Computed values

crystal & system & functional & IAO charge on Mo [e] & ligand IAO charge, acetate [e] & average net charge per water ligand from IAO population analysis [e] & IAO partial charge of the most positively charged hydrogen atom [e] & Mo atomic spin density \\
\hline
dication [Mo(C$_{2}$H$_{3}$O$_{2}$)(H$_{2}$O)$_{5}$]²⁺ in water & octahedral, quartet, ligand bound by 1 carboxyl O; ligand, in any protonation state: acetate & ωB97M-V/SMD//B3LYP-D4 with no outer waters & 1.56 & -0.54 & 0.20 & 0.451 & 2.88 \\